r2SCAN+U gives H2 Mn2 O5 S1 (Pnma) a formation energy of -1.59 eV/atom.

r2SCAN predicts that I4 Mo3 S7 (R3) has a formation energy of -0.51 eV/atom.

HSE06 predicts that LuAlO₃ (LuAP) (C2/c) has a formation energy of -3.35 eV/atom.

r2SCAN+rVV10 predicts that USbP (P4/nmm) has a formation energy of -0.79 eV/atom.